DFT results

zinc-blende GaAs (F-43m), interstitial Au by HSE06 → d<sub>NN</sub>(Au–Ga) at q = +1 2.52 angstrom, d<sub>NN</sub>(Au–As) at q = -1 2.39 angstrom